Simulation summary

When C9H12ClN3O4 (#2) is calculated with r²SCAN+rVV10, the electron effective mass at 26° from the normal to the bc plane is 2.8 m_e and the electron mass 10° off the [1−10] direction is 7.3 m_e. We ran r²SCAN on SiO2 (#9) and found that its electron occupation of the 3p subshell per silicon atom is 0.9, its mean energy of the filled silicon 3p states measured from the valence band edge is -4.59 eV, its electron occupation of the 2p subshell per oxygen atom is 5.2 and its mean energy of the filled oxygen 2p states measured from the valence band edge is -2.70 eV.